Computed values

DD-RSH-CAM predicts that the Pd_i defect in 3C-carborundum (F-43m, #216) has a nearest-neighbour Pd–C distance, charge state +2 of 1.86 Å, a nearest-neighbour Pd–C distance, charge state +1 of 1.96 Å and a nearest-neighbour Pd–C distance, charge state 0 of 2.07 Å. HSE gives Pd on C's site in C (Fd-3m) a nearest-neighbour Pd–C distance, charge state -1 of 1.86 Å, a displacement of Pd from the lattice site in charge state -1 of 0.00 Å, a nearest-neighbour Pd–C distance, charge state -2 of 1.85 Å and a displacement of Pd from the lattice site in charge state -2 of 0.12 Å.